dangling bond on a Ge atom bonded to three O, with H added, near the interface of GeO2 on Ge(001), 3.6 Å from interface 2 on the amorphous GeO2 side / HISS (remark: one site in one model; shallow levels aren't counted; a lower structure may be missing) / most stable charge state over the full Ge bandgap 0.00 e
interstitial H near the interface of HfO2 on Ge(001), 3.8 Å into the amorphous HfO2 from interface 1, the upper (001) face of Ge against HfO2, bonded to 1 O at charge +1, bonded to 3 Hf at charge -1 / TASK (remark: one site in one model; shallow levels aren't counted; includes a wider rearrangement of the stack; its depth differs with its charge) / most stable charge state over the full Ge bandgap 1 e